Computed values

Compound & Symmetry & System & Method & Distance from gadolinium to the furthest atom in its first coordination sphere [Å] & Volumetric strain [%] \\
\hline
Gd₃NbO₇ & No. 20 & at 5 GPa & DFT-PBEsol & 2.427 & -3.481 \\